Simulation summary

Q: What does rev-vdW-DF2 give for CSe2 [P42/mnm] (remark: doubtful)?
A: The hole mass (harmonic mean over directions) is 1.017 m_e.

Q: What does r2SCAN-L give for 3R-CuScO2 (+4.5% biaxial strain parallel to (0001), zero out-of-plane strain) (remark: doubtful)?
A: The hole mass (harmonic mean over directions) is 1.142 m_e.

Q: What does r2SCAN+D3(BJ) give for Y2S2Se [R-3m]?
A: The hole mass (harmonic mean over directions) is 1.104 m_e, the shear modulus (Hill average) is 17.07 GPa, the Young's modulus (Hill average) is 43.86 GPa, the elastic constant C11 is 101.5 GPa and the elastic constant C12 is 30.18 GPa.

Q: What does r2SCAN give for scheelite SrWO4 [I41/a] (-3% uniaxial strain along [110])?
A: The hole mass (harmonic mean over directions) is 2.313 m_e, the energy relative to the unstrained cell is 5.006 meV/atom and the uniaxial stress, positive in tension is -3.506 GPa.

Q: What does PBEsol give for Cu2BeGeS4 [I-4]?
A: The hole mass (harmonic mean over directions) is 0.433 m_e.

Q: What does r2SCAN give for In3AlP2Sb2 [C2]?
A: The hole mass (harmonic mean over directions) is 0.123 m_e and the energy relative to the Cmm2 order is 6.844 meV/atom.

Q: What does MVS give for C14H16N2S6 [P-1] (at 4 gigapascals) (remark: doubtful)?
A: The hole mass (harmonic mean over directions) is 1.277 m_e.

Q: What does r2SCAN give for Cs2SiH6 [Fm-3m] (+1% [001] uniaxial strain) (remark: doubtful)?
A: The hole mass (harmonic mean over directions) is 1.997 m_e.

Task: estimate the PBEsol result for SrIn2O4 [Ama2] (+0.75% biaxial strain in the (001) plane).
Answer: hole mass (harmonic mean over directions) 1.165 m_e, energy relative to the unstrained cell 0.573 meV/atom and mean in-plane stress, positive in tension 0.801 GPa

Q: What does mBEEF give for GaIn4P4As [I-4m2]?
A: The hole mass (harmonic mean over directions) is 0.163 m_e.

Q: What does HSE06 give for Mn4Mg2Se4TeS [Cm]?
A: The hole mass (harmonic mean over directions) is 0.408 m_e and the largest spin moment on one atom is 4.518 μB.

Task: estimate the PBEsol result for MnY2S4 [Fd-3m] (+1% [001] uniaxial strain).
Answer: hole mass (harmonic mean over directions) 0.435 m_e, largest spin moment on one atom 4.224 μB, magnetocrystalline anisotropy (positive for an easy axis) 0.000 meV/atom, magnetocrystalline anisotropy per volume (positive for an easy axis) -0.002 MJ/m³, orbital moment of the most magnetic element 0.003 μB and energy relative to the unstrained cell 0.370 meV/atom